Sc$_2$AlN$_3$ [#71]
functional: HSE06
calculated direct band gap: 2.886 eV